DFT results

We ran r²SCAN on Nb₂Mn₄Si₅ (#72) and found that its volume is 13 Å³ per atom.
When Cu₄CrBr₇ (#216) is calculated with r²SCAN+U, the energy of formation is -0.5 eV per atom.